When a layer of atomic O on the Al-terminated γ-TiAl(110) surface (indices of the four-atom cell, 10.2 O atoms/nm²) is calculated with rev-vdW-DF2 (remark: this method missed its lab check on pure metals), the mean adsorption energy per adsorbed O atom with respect to gaseous H$_{2}$O minus H$_{2}$, negative = exothermic is -2.07 eV.

When Sc on Hf's site next to W on Hf's site in HfZrO4 (space group Pc) (an ordered alloy, in its lowest form at each charge) is calculated with DD-r2SCAN (remark: the supercell may bias an open shell's anisotropy; not checked against measurements), the lowest eigenvalue of the elastic dipole tensor in charge state -1, with the Fermi level at the VBM (positive for lattice expansion) is -4.8 eV, the middle principal elastic dipole moment at charge -1, Fermi level at VBM (sign convention: positive expands the crystal) is -1.0 eV and the highest principal component of the elastic dipole tensor, P$_{max}$ (charge state -1, Fermi level at the valence band maximum, positive for expansion of the host) is -0.1 eV.

We ran scalar-relativistic MP2 on the isolated neutral La–Pb diatomic system (lowest electronic state found, head-on collision, by centre-of-mass energy) (remark: not checked against measurements) and found that its turning-point distance for a collision energy of 300 eV is 1.058 Å and its turning-point distance for a collision energy of 3000 eV is 0.583 Å.

We ran r2SCAN+rVV10 on Sr-doped polar orthorhombic (Pca2_1) HfO$_{2}$ with Sr on 3.12% of cation sites, compensating vacancies on 1.56% and uncompensated vacancies on 3.12% of the O sites (stress-free, one quasi-random Hf31SrO61 cell) and found that its ECN of Sr is 6.1, its mean bond distance of Sr to its bonded neighbours is 2.433 Å, its ECN of Hf is 6.4, its mean bond distance of Hf to its bonded neighbours is 2.125 Å, its ECN of O is 3.4 and its mean bond distance of O to its bonded neighbours is 2.127 Å.

We ran TASK on an O vacancy near the interface of orthorhombic HfO$_{2}$(100) on amorphous SiO$_{2}$ (3.0 Å into the amorphous SiO2 from interface 1, at a site bonded to 2 Si) (remark: one site in one model; the same calculation in HSE06 missed its lab check) and found that its Hubbard U of the defect level, U_eff, with q = +1 as the middle charge state is 0.08 eV.

When the band of the Si-O stretch of O bonded to Hf and Si (one mode per cell) at the reacting site after the step O-H* + HfCp2Me2 → O-Hf(C5H5)2Me* + CH4 on α-cristobalite SiO2(101) with 4.9 single silanols per nm² (1.6 nm² cell) is calculated with r2SCAN+rVV10 (remark: such values missed their lab check in r2SCAN+rVV10; the product may have lower forms), the ν̃_harm is 1045 cm⁻¹ and the harmonic frequency with H replaced by D is 1041 cm⁻¹.

When the band of the wag of H bonded to B and Ge (mixed with the rock of BH2 bonded to two Ge; twist of BH2 bonded to two Ge; one mode per cell) at the reacting site after the step B2H6(g) → BH3* + BH3(g) (at two bonded surface atoms (bare Ge and bare Ge)) on Si(110) covered with hydrogen except at the reacting site (1.3 nm² cell) is calculated with r2SCAN+rVV10 (remark: the product may have lower forms), the weight of the assigned motion in the band is 42 %.

We ran rev-vdW-DF2 on CH$_{3}$CHI adsorbed on the Rh(111) surface precovered with 5.0 × 10^14 I atoms/cm² (1.01 nm² cell) (remark: this method missed its lab check on clean surfaces) and found that its ΔE$_{form}$ with CH$_{4}$, HI and H$_{2}$ gases as the energy reference is 1.30 eV.

We ran BEEF-vdW + harmonic transition-state theory on rescaled rev-vdW-DF2 geometries and vibrations on boron ingress at the (100) face of tungsten (1.2 B atoms/nm², from its most stable site on the surface to that up to 2.15 Å deep) (remark: not checked against measurements; the saddle leads to a state with a displaced host atom) and found that its base-10 logarithm of the rate constant in s⁻¹ at 200 °C is -12.8, its base-10 logarithm of the rate constant in s⁻¹ at 300 °C is -8.2 and its base-10 logarithm of the rate constant in s⁻¹ at 400 °C is -5.0.

When a bilayer of boron phosphide on MoSSe (S-Mo-Se from the bottom) midway between AbA Bc and AbA Ca stacking (sites lettered from the bottom, anions in capitals, strained to a common lattice) is calculated with r2SCAN+rVV10 (remark: not checked against measurements), the E$_{rel}$ vs. AbA Bc stacking is 25.65 meV per unit cell, the van der Waals gap (distance between facing atomic planes) is 3.632 Å and the electrostatic potential offset between vacuum plateaus (top minus bottom) is 864.4 mV.

When the $\mathrm{Pd_{i}}$ defect in anatase titania (in the lowest form on its migration path) is calculated with HSE (remark: not checked against measurements), the V$_{rel}$ (q = +2, E$_{F}$ = VBM) is 9.6 Å^3 and the charge-state +2 relaxation volume, Fermi level pinned to the conduction band edge is 9.2 Å^3.

When a Cl atom (bonded to Si, and to Hf of the surface) of intact adsorbed SiMe3Cl on amorphous HfO2 with 6.7 F per nm² (coverage 0.84 per nm²) is calculated with r2SCAN ΔSCF on r2SCAN+rVV10 geometries (remark: its lab check passed, but had no case like this; one small patch, and a learned potential made the glass; the surface is metastable, as it has a lower form), the binding energy E$_{b}$ of the chlorine 2p3/2 level with respect to the vacuum level of the surface without adsorbates (calibrated to one measured line) is 205.78 eV.